Calculations on the gas-phase reaction RuCl2(CO)3 + HI → RuClI(CO)3 + HCl with ωB97X-D3(BJ) yield a Ru–Cl interatomic distance for the bond that reacts in the first reactant of 2.31 angstrom, a Mayer's bond order for the reacting ruthenium-chlorine bond in the first-listed reactant of 0.95, a Hirshfeld atomic charge on ruthenium in reactant 1 of 0.39 e, a H–I bond length (reacting bond, second reactant) of 1.61 angstrom and a BO_Mayer(H–I) of the reacting bond in reactant 2 of 0.99.